| Crystal | System | Theory | Remark | Result |
|---|---|---|---|---|
| clean InP(110) slab | etch step CH2F2(g) → CH2F (on 1 P) + F (on 1 In) (CH2F2 breaking its C-F bond), simulation cell with a 1.47 nm² cross-section parallel to the surface | ωB97M-V//r2SCAN+rVV10 | not checked against measurements | activation barrier (from the adsorbed state) 1.14 eV; transition-state energy (relative to the separated reactants) 0.71 eV; reverse barrier 1.78 eV; overall barrier (largest rise from any state to a later one) 1.14 eV |
| otherwise unpassivated Si(001)-(2×1) | reaction F* + H* → HF(g) (recombinative desorption) at facing atoms of two dimer rows (Ge-F and Ge-H), cell cross-section 2.36 nm² parallel to the surface | rev-vdW-DF2//r2SCAN+rVV10 | r2SCAN+rVV10 missed its lab check on barriers; a state with two lone dangling bonds may have a lower, spin-polarized form | activation barrier 1.36 eV; reverse barrier (from the adsorbed products) 0.70 eV |
| fluorinated bixbyite Y₂O₃(111), F areal density 3.1 × 10¹⁴ cm⁻² | ligand transfer F* + Al(CH3)3 → CH3* + AlF(CH3)2, which hands CH3 to a top Y atom (originally bonded to 3 O and 3 F), simulation cell with a 1.94 nm² cross-section parallel to the surface | rev-vdW-DF2//r2SCAN+rVV10 | r2SCAN+rVV10 missed its lab check on barriers; a higher saddle may lie on the way; a lower path may exist; the barrier may be largely the molecule's release from another site; the reagent may bind far more strongly at the surface's O; the saddle may be that of another motion | activation barrier (from the adsorbed state) 2.00 eV; overall barrier (largest rise from any state to a later one, desorption included) 2.49 eV |
| C(110):H diamond | reaction CH3(g) + H* → CH4(g) (abstraction by a radical) at a surface C atom, cell cross-section 1.07 nm² parallel to the surface | ωB97M-V//r2SCAN+rVV10 | r2SCAN+rVV10 missed its lab check on barriers | activation barrier (from the adsorbed state) 0.55 eV; transition-state energy (relative to the separated reactants) 0.40 eV; reverse barrier (from the adsorbed products) 0.96 eV; overall barrier (largest rise from any state to a later one, desorption included) 0.55 eV |